Computed values

We ran r2SCAN meta-GGA on rhombohedral Y₂Mn₃Si in R3̄m, No. 166 and found that its bulk modulus is 68 GPa.
We ran HSE06 hybrid DFT on rhombohedral NiAl₂SiO₆ in R3, No. 146 and found that its formation energy is -2.65 eV/atom.
When orthorhombic Pt₄Ge in Cmcm, No. 63 is calculated with r2SCAN meta-GGA, the density is 18.09 g/cm³, the energy above competing phases is 162 meV/atom, the cohesive energy is 5.41 eV/atom and the states at Fermi level is 0.54 per eV per atom.
We ran r2SCAN+U on ludwigite-type Ni₅SnO₄(BO₃)₂ in Pnma, No. 62 and found that its magnetic moment is 0.00 μB/atom.
We ran r2SCAN meta-GGA on triclinic K₂Nb₃VO₁₁ in P1, No. 1 and found that its formation energy is -2.72 eV/atom.
When La3Mn2N6 in I4/mmm is calculated with r2SCAN meta-GGA, the bulk modulus is 160 GPa.
When orthorhombic CuMnCrO₄ in Imma, No. 74 is calculated with r2SCAN+rVV10, the formation energy is -1.92 eV/atom.
When monoclinic Sr₃ZrSe₅ in P2₁/c, No. 14 is calculated with r2SCAN meta-GGA, the volume is 29.1 Å³/atom.
When orthorhombic NaTlIn₄ in Immm, No. 71 is calculated with r2SCAN meta-GGA, the formation energy is -0.11 eV/atom.
We ran r2SCAN meta-GGA on YZrFe2Ir2 in Imm2 and found that its density is 11.29 g/cm³, its cohesive energy is 6.15 eV/atom and its states at Fermi level is 0.573 per eV per atom.
When orthorhombic NbRuS₄ in Imm2, No. 44 is calculated with r2SCAN+rVV10, the formation energy is -0.85 eV/atom.
We ran r2SCAN+U on cubic BeMn₃O₄ in P4̄3m, No. 215 and found that its shear modulus is 44 GPa and its Young's modulus is 119 GPa.